Simulation summary

According to HISS, ordered In0.75Al0.25Sb [R3m, No. 160] has a computed VBM–CBM gap of 1.12 eV. According to r²SCAN, In2Mn [P4/mmm, No. 123] (remark: without LO-TO splitting) has a highest phonon wavenumber at q = 0 (without LO–TO splitting) of 220 cm^-1. At the r²SCAN level, Rb2Na2HgAs2 [R-3m] shows a minimum optical phonon frequency ω_min at the Γ point (imaginary modes negative) of 28.28 cm^-1. At the PBE0-1/3 level, PtBa2O4 [Cmmm, No. 65] shows a computed VBM–CBM gap of 3.55 eV. At the r²SCAN level, FeAgSb [P4/nmm, No. 129] shows a minimum optical phonon frequency ω_min at the Γ point (imaginary modes negative) of 50.86 cm^-1. According to r²SCAN, AlGa2P2As [Cm, No. 8] has an a-axis length of 20.31 Å, a b-axis lattice constant of 3.913 Å, a c-axis lattice parameter of 6.772 Å, a calculated density of 3.970 g/cm3, a ⟨dNN⟩ of 2.378 Å and a β (conventional cell) of 109.5 °. According to TASK, CaHAs [Pnma, No. 62] (remark: doubtful) has a CBM effective mass of 0.82 m₀. According to DFT-LDA, ScInCl4Br2 [C2] (remark: doubtful) has a harmonic average of the effective mass of holes over crystal directions of 1.190 m₀. At the HSE level, TlAl2Mn3Ti6 [Cmmm, No. 65] (on the lattice of Ti6Mn3TlIn2) shows a computed VBM–CBM gap of 0.00 eV. At the HSE level, LuH2Se2Cl [P21/m, No. 11] shows a computed VBM–CBM gap of 2.76 eV. According to PET-OMat-S (machine-learned potential), NiCo2Ge3 [C2/m, No. 12] has a ΔHf of -0.06 eV per atom. At the r2SCAN+D3(BJ) level, GaIn2Cd3P3Se3 [Cm, No. 8] (+0.8% biaxial strain in the (010) plane) shows a computed smallest valence-to-conduction band gap at the same k-point of 0.904 eV.